DFT results

Calculations on ZrNiPt2 (P4/mmm, No. 123) with r²SCAN yield a magnetic moment of 0.00 μB per atom. With HSE06, we obtain for NaCu3TiSe4 (P-43m) a magnetic moment of 0.00 μB per atom. With r²SCAN, we obtain for Cs6AuPb8 (R-3, No. 148) a magnetic moment of 0.00 μB per atom. Calculations on ScTi2O3 (P-62m, No. 189) with r²SCAN+rVV10 yield a magnetic moment of 0.00 μB per atom. With r²SCAN+U, we obtain for Li2NiMnO4 (C2/m, No. 12) a magnetic moment of 0.00 μB per atom. Calculations on NiTi3S6 (R-3) with r²SCAN yield a magnetic moment of 0.03 μB per atom. With r²SCAN+rVV10, we obtain for RbPS2F2 (C2/c, No. 15) a magnetic moment of 0.00 μB per atom. With r²SCAN, we obtain for Nb3Re3Si2B (P-6) a magnetic moment of 0.00 μB per atom. With PBEsol, we obtain for Mg4Al3Ge4 (C2/m, No. 12) a magnetic moment of 0.00 μB per atom. Calculations on Cs2B12Br12 (R-3, No. 148) with r²SCAN+rVV10 yield a magnetic moment of 0.00 μB per atom. With r²SCAN+rVV10, we obtain for Rb2NaAlSb2 (Ibam, No. 72) a magnetic moment of 0.00 μB per atom. Calculations on LaAgAl (I41md, No. 109) with PBE yield a magnetic moment of 0.00 μB per atom. With r²SCAN+rVV10, we obtain for NaMnSb (Cmcm, No. 63) a magnetic moment of 0.00 μB per atom. Calculations on Hg(IO3)2 (P3, No. 143) with PBEsol yield a magnetic moment of 0.00 μB per atom. With r²SCAN, we obtain for Pt2ZrSn (P63/mmc, No. 194) a magnetic moment of 0.00 μB per atom. With r²SCAN, we obtain for Sc2Mo3Sn4 (Immm, No. 71) a magnetic moment of 0.02 μB per atom. With r²SCAN, we obtain for Rb4Ba5W7O28 (P2, No. 3) a magnetic moment of 0.00 μB per atom. Calculations on TlIn3I4 (Pmm2, No. 25) with r²SCAN+rVV10 yield a magnetic moment of 0.00 μB per atom. With r²SCAN, we obtain for NaAuH3 (C2/m, No. 12) a magnetic moment of 0.00 μB per atom. Calculations on SrMg4Ge (Cmcm, No. 63) with r²SCAN yield a magnetic moment of 0.00 μB per atom. Calculations on NaZr3TiN5 (C2/m, No. 12) with r²SCAN yield a magnetic moment of 0.00 μB per atom. Calculations on KNbO3 (Pm-3m) with r²SCAN yield a magnetic moment of 0.00 μB per atom. With r²SCAN, we obtain for Ca3PbSn2 (Cmcm) a magnetic moment of 0.00 μB per atom. Calculations on KNa2PO4 (P-1, No. 2) with r²SCAN+rVV10 yield a magnetic moment of 0.00 μB per atom. Calculations on BePd2S3 (I-4m2, No. 119) with r²SCAN yield a magnetic moment of 0.00 μB per atom. Calculations on Pt3SiH3 (P-3m1, No. 164) with PBEsol yield a magnetic moment of 0.00 μB per atom. Calculations on PON (I212121, No. 24) with r²SCAN yield a magnetic moment of 0.00 μB per atom. With r²SCAN+rVV10, we obtain for Cs2Au2P2S6 (C2/m, No. 12) a magnetic moment of 0.00 μB per atom. Calculations on LuIrC (P42/mmc, No. 131) with r²SCAN+rVV10 yield a magnetic moment of 0.00 μB per atom. Calculations on BaPbZr2O6 (Amm2, No. 38) with HSE06 yield a magnetic moment of 0.00 μB per atom. Calculations on PdSnS (P213, No. 198) with r²SCAN+rVV10 yield a magnetic moment of 0.00 μB per atom. Calculations on Pa3Ru3Ga8 (Immm) with r²SCAN (remark: the magnetic order is undecided) yield a magnetic moment of 0.08 μB per atom.